Simulation summary

r2SCAN+rVV10 predicts that Cd on Sb's site in stibnite Sb2S3 (space group Pnma) (on the 4c site with 6 S neighbours at a mean 2.84 Å) has a dNN(Cd–S) at q = +1 of 2.56 Å, a Cd dopant offset from the lattice site at q = +1 of 0.87 Å, a dNN(Cd–S) at q = -1 of 2.56 Å and a Cd dopant offset from the lattice site at q = -1 of 0.53 Å.